DFT results

Compound & Symmetry & Theory & Result \\
\hline
Be2 Co3 Si1 & P-3m1, #164 & r²SCAN & plasma energy ħω_p 5.30 eV; Fermi velocity vF (rms) 6.36 ×10⁵ m/s; product of resistivity and mean free path 11.5 ×10⁻¹⁶ Ω m²; ωp,min 5.15 eV; max. plasma freq. 5.38 eV; resistivity × MFP along the best axis 11.3 ×10⁻¹⁶ Ω m² \\
Mg1 Y2 Zn16 & R3m, #160 & r²SCAN & unscreened plasma energy of the conduction electrons 4.26 eV; smallest principal Drude plasma energy ħω_p 4.16 eV; first (lowest) plasmon energy 12.59 eV; opaque-surface solar absorptance α_sol 34 %; daylight transmission at 10 nm thickness 12 %; spectral extent of optical hyperbolicity 0.00 eV \\
Ag1 F4 Hg1 & I4/mcm, #140 & r²SCAN & net magnetic moment μ 0.00 μB/atom \\
La1 O4 Ta1 & P2/c, #13 & r²SCAN + SOC & spin-splitting energy ΔE (VB) 0.00 meV; linear-in-k valence-band spin-splitting parameter 0.00 eV Å; spin splitting of the conduction band 0.00 meV; conduction-band spin-splitting constant α 0.00 eV Å \\